HSE06 run on wurtzite aluminum nitride, P atom occupying an Al lattice site (P_{Al}), charge +1, spin 1/2, about Cs symmetry, nucleus: Al with 4 N at 1.88 to 1.90 Å, 5.18 Å from the atom with the most spin, mean of 2 alike (remark: this charge is never the stable one; the isotropic part lacks core polarization) finished: principal ²⁷Al hyperfine value (smallest in size) = 12.0 MHz, principal ²⁷Al hyperfine value (middle in size) = 12.0 MHz, principal ²⁷Al hyperfine value (largest in size) = 13.7 MHz
PBEsol ΔSCF on r2SCAN+rVV10 geometries run on bare amorphous HfO2, surface Hf atom (bonded to 5 O; 0.8 Å below the surface's top heavy atom) (remark: its lab check passed, but had no case like this; one small patch, and a learned potential made the glass; its calibration, in a metal, may not carry over; less sure for a transition metal in a compound) finished: core-level Hf 4f7/2 binding energy (from the vacuum level, calibrated to one measured line) = 21.03 eV
rev-vdW-DF2 run on atomic Ni adlayer on Si-terminated NiSi2(111), 1.15 nm² of surface per periodic cell (remark: not checked against measurements) finished: mean formation energy per adsorbate (0.9 per nm², against Ni(s)) = -0.28 eV, mean formation energy per adsorbate (2.6 per nm², against Ni(s)) = -0.30 eV
B2GP-PLYP-D3(BJ)//ωB97X-D3(BJ) run on fragmentation of an isolated BBr3(CO) molecule into BBr3⁻ and CO upon electron attachment (remark: not checked against measurements) finished: thermochemical threshold energy at 0 K = -0.79 eV
HSE06 on r2SCAN geometries run on amorphous gallium-zinc oxide (1:1 Ga:Zn), O atom (bonded to 2 Ga and 2 Zn; 2.66 Å from the defect) at an O vacancy holding two H (charge +2; as one H on metal and a hydroxyl; the missing O was bonded to 2 Ga and 1 Zn; nearest metals Ga at 1.7 Å, Ga at 2.1 Å, Zn at 2.2 Å, Zn at 3.3 Å and Zn at 3.5 Å) (remark: such values missed their lab check; a learned potential made the glass) finished: quadrupole coupling C_Q of ¹⁷O = 2.34 MHz
r2SCAN run on one hydrogen atom at an oxygen vacancy site in a-InGaZnO4 (cooling rate of 270 K/ps), q = 0, H–Ga = 1.62 Å, H–In = 2.14 Å, nearest O at 2.78 Å from H (remark: a learned potential made the glass) finished: Bader charge of H = -0.45 e
LAK on r2SCAN geometries run on amorphous phase of In-Ga-Zn-O with 2:3:1 cation stoichiometry, O atom (bonded to 1 In, 1 Ga and 2 Zn; 3.18 Å from the defect) at an O vacancy (charge 0; the missing O was bonded to 1 In, 1 Ga and 1 Zn; nearest metals Ga at 1.4 Å, Zn at 2.0 Å, In at 2.0 Å, In at 3.3 Å and Zn at 3.4 Å) (remark: such values missed their lab check; a learned potential made the glass) finished: quadrupole coupling C_Q of ¹⁷O = -2.61 MHz
ωB97X-D3(BJ) run on gaseous SnFI3⁺, doublet, cation of: fluorotriiodotin finished: zero-point energy = 0.110 eV, lowest harmonic wavenumber = 43 cm-1, highest harmonic wavenumber = 680 cm-1